compound  case  theory  remark  net spin moment (charge state -1) [μB]  length of the H atom's shortest bond, to Si (charge state -1) [Å]  intrinsic atomic orbital (IAO) charge of the H atom (charge state -1) [e]
interstitial H near the monoclinic ZrO2(001)/amorphous SiO2 interface  host a-SiO2, depth from interface 1: 1.5 Å, bonded neighbors: 1 O at q = +1, 1 Si at q = -1  HSE06  one site in one model  0.00  1.463  -0.20